Within DFT (r2SCAN), Sc6Mg2N (Fm-3m) is found to have an imaginary part of the interband dielectric function at 3 eV of 9.2 and an imaginary part of the interband dielectric function at 5 eV of 8.2.
Within r²SCAN+U, MnIrO4 (Cmmm) is found to have an imaginary part of the interband dielectric function at 0.5 eV of 15, an imaginary part of the interband dielectric function at 0.75 eV of 9.1, an imaginary part of the interband dielectric function at 1 eV of 8.3, an imaginary part of the interband dielectric function at 1.25 eV of 8.1, an imaginary part of the interband dielectric function at 1.5 eV of 6.1 and an imaginary part of the interband dielectric function at 2 eV of 8.1.
SrAu₁₁Ga (C2/m, monoclinic) was studied in DFT (r2SCAN), where its imaginary part of the interband dielectric function at 0.5 eV equals 111, its imaginary part of the interband dielectric function at 0.75 eV equals 69, its imaginary part of the interband dielectric function at 1 eV equals 42, its imaginary part of the interband dielectric function at 1.25 eV equals 30, its imaginary part of the interband dielectric function at 1.5 eV equals 21 and its imaginary part of the interband dielectric function at 2 eV equals 11.
La₂ScZnO (P4/mmm, tetragonal) was studied in DFT (r2SCAN), where its imaginary part of the interband dielectric function at 3 eV equals 8.6 and its imaginary part of the interband dielectric function at 5 eV equals 4.7.
Within DFT (r2SCAN), ZrTaC (P3m1, trigonal) is found to have an imaginary part of the interband dielectric function at 0.5 eV of 21, an imaginary part of the interband dielectric function at 0.75 eV of 34, an imaginary part of the interband dielectric function at 1 eV of 29, an imaginary part of the interband dielectric function at 1.25 eV of 27, an imaginary part of the interband dielectric function at 1.5 eV of 18 and an imaginary part of the interband dielectric function at 2 eV of 18.
Within DFT (r2SCAN), HfCu₉In₂ (R3̄m, rhombohedral) is found to have an imaginary part of the interband dielectric function at 0.5 eV of 142, an imaginary part of the interband dielectric function at 0.75 eV of 68, an imaginary part of the interband dielectric function at 1 eV of 60, an imaginary part of the interband dielectric function at 1.25 eV of 40, an imaginary part of the interband dielectric function at 1.5 eV of 27 and an imaginary part of the interband dielectric function at 2 eV of 17.
Within DFT (r2SCAN), Pd₃CuAu₂ (Cmmm, orthorhombic) is found to have an imaginary part of the interband dielectric function at 0.5 eV of 35, an imaginary part of the interband dielectric function at 0.75 eV of 30, an imaginary part of the interband dielectric function at 1 eV of 27, an imaginary part of the interband dielectric function at 1.25 eV of 24, an imaginary part of the interband dielectric function at 1.5 eV of 22 and an imaginary part of the interband dielectric function at 2 eV of 15.
Within DFT (r2SCAN), La₄CuAl (P2₁/m, monoclinic) is found to have an imaginary part of the interband dielectric function at 0.5 eV of 80, an imaginary part of the interband dielectric function at 0.75 eV of 58, an imaginary part of the interband dielectric function at 1 eV of 47, an imaginary part of the interband dielectric function at 1.25 eV of 41, an imaginary part of the interband dielectric function at 1.5 eV of 36 and an imaginary part of the interband dielectric function at 2 eV of 23.
Ta₅MoMn₄ (P4/mmm, tetragonal) was studied in DFT (r2SCAN), where its imaginary part of the interband dielectric function at 3 eV equals 26 and its imaginary part of the interband dielectric function at 5 eV equals 17.
La₃Ni₇Ru₂ (R3̄m, rhombohedral) was studied in DFT (r2SCAN), where its imaginary part of the interband dielectric function at 3 eV equals 17 and its imaginary part of the interband dielectric function at 5 eV equals 8.4.
Within DFT (r2SCAN), LaIrAs (I4₁md, tetragonal) is found to have an imaginary part of the interband dielectric function at 0.5 eV of 20, an imaginary part of the interband dielectric function at 0.75 eV of 18, an imaginary part of the interband dielectric function at 1 eV of 22, an imaginary part of the interband dielectric function at 1.25 eV of 22, an imaginary part of the interband dielectric function at 1.5 eV of 18 and an imaginary part of the interband dielectric function at 2 eV of 18.
Ta₃RhAl₂C (Fd3̄m, cubic) was studied in DFT (r2SCAN), where its imaginary part of the interband dielectric function at 3 eV equals 13 and its imaginary part of the interband dielectric function at 5 eV equals 8.1.
Tb₂Pd₂In (P4/mbm, tetragonal) was studied in DFT (r2SCAN), where its imaginary part of the interband dielectric function at 0.5 eV equals 71, its imaginary part of the interband dielectric function at 0.75 eV equals 70, its imaginary part of the interband dielectric function at 1 eV equals 36, its imaginary part of the interband dielectric function at 1.25 eV equals 23, its imaginary part of the interband dielectric function at 1.5 eV equals 16 and its imaginary part of the interband dielectric function at 2 eV equals 14.
Co3NiPt4 (I4/mmm) was studied in DFT (r2SCAN), where its imaginary part of the interband dielectric function at 0.5 eV equals 55, its imaginary part of the interband dielectric function at 0.75 eV equals 40, its imaginary part of the interband dielectric function at 1 eV equals 33, its imaginary part of the interband dielectric function at 1.25 eV equals 31, its imaginary part of the interband dielectric function at 1.5 eV equals 32 and its imaginary part of the interband dielectric function at 2 eV equals 31.
VW₇ (R3̄m, rhombohedral) was studied in DFT (r2SCAN), where its imaginary part of the interband dielectric function at 3 eV equals 20 and its imaginary part of the interband dielectric function at 5 eV equals 22.
Within DFT (r2SCAN), LaAg₄Zn (F4̄3m, cubic) is found to have an imaginary part of the interband dielectric function at 3 eV of 9.1 and an imaginary part of the interband dielectric function at 5 eV of 4.0.
Within DFT (r2SCAN), ScTiMo₂C₃ (Cm, monoclinic) is found to have an imaginary part of the interband dielectric function at 0.5 eV of 58, an imaginary part of the interband dielectric function at 0.75 eV of 43, an imaginary part of the interband dielectric function at 1 eV of 34, an imaginary part of the interband dielectric function at 1.25 eV of 31, an imaginary part of the interband dielectric function at 1.5 eV of 24 and an imaginary part of the interband dielectric function at 2 eV of 19.
BaPdZn (P6₃/mmc, hexagonal) was studied in DFT (r2SCAN), where its imaginary part of the interband dielectric function at 0.5 eV equals 28, its imaginary part of the interband dielectric function at 0.75 eV equals 29, its imaginary part of the interband dielectric function at 1 eV equals 23, its imaginary part of the interband dielectric function at 1.25 eV equals 19, its imaginary part of the interband dielectric function at 1.5 eV equals 19 and its imaginary part of the interband dielectric function at 2 eV equals 13.
Pt₂AgZn₃ (P4/mmm, tetragonal) was studied in DFT (r2SCAN), where its imaginary part of the interband dielectric function at 0.5 eV equals 48, its imaginary part of the interband dielectric function at 0.75 eV equals 29, its imaginary part of the interband dielectric function at 1 eV equals 27, its imaginary part of the interband dielectric function at 1.25 eV equals 21, its imaginary part of the interband dielectric function at 1.5 eV equals 15 and its imaginary part of the interband dielectric function at 2 eV equals 11.
Within DFT (r2SCAN), SrZnSn (P6₃/mmc, hexagonal) is found to have an imaginary part of the interband dielectric function at 3 eV of 12 and an imaginary part of the interband dielectric function at 5 eV of 6.2.
LaRu₂Sb₂ (I4/mmm, tetragonal) was studied in DFT (r2SCAN), where its imaginary part of the interband dielectric function at 3 eV equals 12 and its imaginary part of the interband dielectric function at 5 eV equals 9.3.
Mg₈In₃Ga₂ (Cmmm, orthorhombic) was studied in DFT (r2SCAN), where its imaginary part of the interband dielectric function at 0.5 eV equals 76, its imaginary part of the interband dielectric function at 0.75 eV equals 46, its imaginary part of the interband dielectric function at 1 eV equals 31, its imaginary part of the interband dielectric function at 1.25 eV equals 36, its imaginary part of the interband dielectric function at 1.5 eV equals 35 and its imaginary part of the interband dielectric function at 2 eV equals 33.
Within r²SCAN+rVV10, Y₂Ru (I4/mmm, tetragonal) is found to have an imaginary part of the interband dielectric function at 0.5 eV of 23, an imaginary part of the interband dielectric function at 0.75 eV of 23, an imaginary part of the interband dielectric function at 1 eV of 29, an imaginary part of the interband dielectric function at 1.25 eV of 29, an imaginary part of the interband dielectric function at 1.5 eV of 27 and an imaginary part of the interband dielectric function at 2 eV of 15.
Within DFT (r2SCAN), Mg₄ZnTa₃N₈ (R3̄m, rhombohedral) is found to have an imaginary part of the interband dielectric function at 3 eV of 5.7 and an imaginary part of the interband dielectric function at 5 eV of 3.0.